First-principles data

| Formula | Space group | Case | Method | Result |
|---|---|---|---|---|
| Pb₅S₂SeTe₂ | I4mm | under 2 GPa pressure | WC | computed lowest direct bandgap 0.405 eV |
| Li₃LaAs₂ | P3̄m1 | - | HSE06 | computed lowest direct bandgap 1.362 eV; hole effective mass m_h* harmonically averaged over directions 0.383 m0 |